{"compound": "otherwise H-covered 4H-SiC(000-1) with bilayer steps", "system": "reaction SiCl3CH3(g) → SiCl2CH3* + Cl* (dissociative adsorption; SiCl2CH3 goes to the C atom and Cl to the Si atom) at an atom of a step's edge and a top atom bonded to it (bare Si and bare C), 2.62 nm² cell", "method": "r²SCAN+rVV10", "Si-C bond length of the newly formed bond in the product [angstrom]": 1.87, "Cl-Si bond length of the newly formed bond in the product [angstrom]": 2.12}